formula	symmetry	system	theory	Na vacancy migration barrier from a machine-learned potential [eV]	activation energy for sodium migration in all three dimensions by the vacancy mechanism, from a machine-learned interatomic potential [eV]
KNaO	P4/nmm, No. 129	ion: Na, by: vacancy	the learned potential PET-MAD (on structures that it relaxed and DFT didn't)	0.40	2.12
NaTaMoO6	Ima2, No. 46	ion: Na, by: vacancy	the learned potential PET-MAD (on structures that it relaxed and DFT didn't)	0.18	0.23